Crystal, Space group, Case, Method, Remark, Formation energy E_f [eV]
V2MoCr, P4/mmm, "neutral V-on-Mo antisite, 32-atom cell, from the pure elements", GGA-PBEsol, -, 0.11
Y4InS2, P21/m, "neutral Y interstitial, 28-atom cell, from the pure elements", r²SCAN, -, 3.70
Zr6RhAl2, P-62m, "neutral Zr-on-Al antisite, 27-atom cell, from the pure elements", HSE, doubtful: it includes the strain energy of another functional's geometry, 1.37
Rb4Fe2S5, "P-1, #2", "neutral Fe vacancy defect (site 2 of 2), 44-atom cell, from the pure elements", GGA-PBEsol, not the ground state, 1.78
Cd5Zn2Te7, "R3m, #160", "neutral Te self-interstitial, 42-atom cell, from the pure elements", r²SCAN, -, 1.55
HfTi3Pd2, P4mm, "neutral Hf-on-Ti antisite (site 1 of 3), 24-atom cell, from the pure elements", r²SCAN, -, 0.06
ordered Ga0.8Al0.2P0.8As0.2, "I-4m2, #119", "neutral Ga self-interstitial, 50-atom cell, from the pure elements", MACE-MPA-0 (machine-learned potential), -, 2.15
lutetium trifluoride, "Pm-3m, #221", "neutral interstitial H, 32-atom cell, Lu-rich", GGA-PBEsol, -, 2.29
Sc2Mn2CSi2, "I4/mmm, #139", "neutral C-on-Si antisite defect, 35-atom cell, from the pure elements", HSE, doubtful: it includes the strain energy of another functional's geometry, -1.94
La8P3Se5, "R-3m, #166", "neutral Se vacancy defect (site 1 of 3), 32-atom cell, from the pure elements", r2SCAN+SOC, doubtful: it includes the strain energy of another functional's geometry, 5.14
nickel diantimonide, "Pa-3, #205", "neutral interstitial B, 24-atom cell, Ni-rich", AM05, doubtful: it includes the strain energy of another functional's geometry, 1.49
Ba2PdSe, "R-3m, #166", "neutral Pd-on-Se antisite defect, 28-atom cell, from the pure elements", HSE, doubtful: it includes the strain energy of another functional's geometry, 3.41
Y2HfP3, P-3m1, "neutral Y vacancy, 24-atom cell, from the pure elements", PET-MAD-S 1.6 (machine-learned potential), -, 4.38
Nb3MoN4, "P-6m2, #187", "neutral Mo-on-Nb antisite defect (site 2 of 2), 32-atom cell, from the pure elements", GGA-PBEsol, -, 1.89
Y2Sc5GaN8, C222, "neutral Sc vacancy (site 1 of 4), 32-atom cell, from the pure elements", r²SCAN, -, 8.88
chromium diarsenide, "Pnn2, #34", "neutral Cr-on-As antisite defect, 36-atom cell, As-rich", GGA-PBEsol, -, 2.93